Ac1 Cu1 O6 Te1 in P312, (11-20) facet, 10.4 Å film / BEEF-vdW / electron affinity χ: 6.33 eV